DFT results

HSE06+D3 predicts that aluminum oxyiodide [#29] has a computed E$_{g}$ of 2.9 eV.
HSE06 hybrid DFT predicts that Zn4In3GaAs4Te4 [P1] has a computed E$_{g}$ of 1.3 eV.
r2SCAN+rVV10 gives GdBi17As6Te18 [P1] a computed E$_{g}$ of 0.4 eV.
HSE06 hybrid DFT gives LiBiO$_{2}$(OH)$_{2}$ [#14] a computed E$_{g}$ of 2.4 eV.
HSE06 hybrid DFT gives dysprosium oxide [#166] (remark: 4f levels left out) a computed E$_{g}$ of 4.9 eV. Measurements on Dy2O3 (Ia-3) find a band gap of 4.8 eV.
r2SCAN meta-GGA predicts that NbW$_{4}$ [#87] has a computed E$_{g}$ of 0.0 eV.
HSE06 hybrid DFT predicts that Cs2SrTaO3F3 [R3m] has a computed E$_{g}$ of 6.6 eV.
r2SCANh predicts that KCu$_{15}$Zn$_{8}$Sn$_{8}$S$_{32}$ [#81] has a computed E$_{g}$ of 1.1 eV.